Relaxed structures from a DFT study of the gas-phase abstraction Rh(EtCp)(chd) + OH → Rh(cyclo[C(CH2CH2)CHCHCHCH])(chd) + H2O; chd: 1,3-cyclohexadiene

They can include metastable forms and fragments. Learned potentials proposed many of the starting structures.

The reactants' complex (13 C, 18 H, 1 O and 1 Rh atoms, doublet), relaxed in ωB97X-D3(BJ):
33
pbc="F F F"
Rh 0.163 0.579 -0.222
C -0.65 -2.102 2.455
H -0.644 -3.189 2.635
H -1.172 -1.631 3.303
H -1.234 -1.878 1.549
C 0.776 -1.566 2.32
H 1.335 -2.163 1.58
H 1.319 -1.683 3.275
C 0.833 -0.121 1.897
C 1.937 0.506 1.217
H 2.859 0.004 0.919
C 1.617 1.868 1.005
H 2.242 2.612 0.511
C 0.309 2.092 1.553
H -0.217 3.047 1.564
C -0.11 0.899 2.201
H -1.081 0.738 2.663
C 1.256 -0.217 -1.862
H 2.297 -0.515 -1.709
C 0.916 1.145 -2.126
H 1.687 1.917 -2.183
C -0.476 1.438 -2.074
H -0.755 2.497 -2.071
C -1.486 0.483 -2.683
H -1.522 0.663 -3.772
H -2.478 0.718 -2.277
C -1.133 -0.981 -2.364
H -1.932 -1.426 -1.758
H -1.026 -1.582 -3.284
C 0.155 -1.072 -1.574
H 0.391 -2.054 -1.149
O -1.859 0.071 0.153
H -2.317 0.905 0.307
